Computed values

cubic AsB (space group F-43m), B-site Sn (SnB), in its lowest form at each charge by DD-r2SCAN (remark: not checked against measurements) → ΔV_rel (q = +1, E_F = E_V) 24.7 Å3, relaxation volume in charge state +1 with the Fermi level at the conduction band minimum 23.7 Å3, rate of change of the formation energy with equibiaxial tensile strain in (001), charge +1, Fermi level at the top of the valence band -344 meV/%, formation energy change per unit tensile strain under [110] uniaxial stress, q = +1, E_F at the valence band maximum -169 meV/%